{"formula": "MnAu4", "sg": "I4/m", "xc": "LDA", "net magnetic moment [μB per atom]": 0.81, "measured": "saturation moment per atom = 0.83 μB (macroscopic magnetization)"}
{"formula": "Al3GaAs2Sb2", "sg": "P3m1", "xc": "r²SCAN", "formation energy [eV per atom]": -0.36}
{"formula": "MnFe5", "sg": "P2/m", "case": "(100) surface, 4.8 Å film", "xc": "r²SCAN", "remark": "doubtful", "density of states within about 0.2 eV of the Fermi level [states/eV per atom]": 0.847, "spin polarisation near the Fermi level [%]": -33.39, "largest spin moment on one atom [μB]": 2.992}
{"formula": "CoMoSi4", "sg": "Cmmm", "xc": "r²SCAN", "density of states within about 0.4 eV of the Fermi level [states/eV per atom]": 0.380, "spin polarisation near the Fermi level [%]": -14.49, "largest spin moment on one atom [μB]": 1.480}